Simulation summary

Q: What does ωB97M-V//ωB97X-D3(BJ) give for gaseous InHEt⁻ (anion of: ethylhydridoindium)?
A: The ground-state spin multiplicity is 1.

Task: estimate the ωB97M-V//ωB97X-D3(BJ) result for gaseous HfCl(NH2)2⁻ (anion of: diamidochlorohafnium).
Answer: ground-state spin multiplicity 1

Task: estimate the ωB97M-V//ωB97X-D3(BJ) result for gaseous WH2F3⁺ (cation of: trifluorodihydridotungsten).
Answer: ground-state spin multiplicity 1

Q: What does ωB97M-V//ωB97X-D3(BJ) give for gaseous TiI⁻ (anion of: titanium monoiodide)?
A: The ground-state spin multiplicity is 3.

Q: What does ωB97M-V//PBE0-D3(BJ) give for gaseous Rh(Me-amd)3 (Me-amd: N,N'-dimethylacetamidinato)?
A: The ground-state spin multiplicity is 1.

Task: estimate the ωB97M-V//ωB97X-D3(BJ) result for gaseous MoCp2(NH2)⁺ (cation of: amidobis(cyclopentadienyl)molybdenum).
Answer: ground-state spin multiplicity 1

Task: estimate the ωB97M-V//ωB97X-D3(BJ) result for gaseous VO(OH)⁺ (cation of: hydroxooxovanadium).
Answer: ground-state spin multiplicity 2

Q: What does ωB97M-V//ωB97X-D3(BJ) give for gaseous CuH(dmap)⁻ (anion of: (1-dimethylamino-2-propoxo)hydridocopper)?
A: The ground-state spin multiplicity is 1.

Task: estimate the ωB97M-V//ωB97X-D3(BJ) result for gaseous InCl(NEt2)⁺ (cation of: chloro(diethylamido)indium) (remark: the ion is at best metastable).
Answer: ground-state spin multiplicity 1

Task: estimate the ωB97M-V//ωB97X-D3(BJ) result for gaseous MnS⁻ (anion of: manganese monosulfide) (remark: a ground state's spin is unsure).
Answer: ground-state spin multiplicity 7

Task: estimate the ωB97M-V//PBE0-D3(BJ) result for gaseous Sn(guan)2 (guan: N,N'-diisopropyl-2-dimethylamidoguanidinato).
Answer: ground-state spin multiplicity 1

Task: estimate the ωB97M-V//PBE0-D3(BJ) result for gaseous SeH.
Answer: ground-state spin multiplicity 2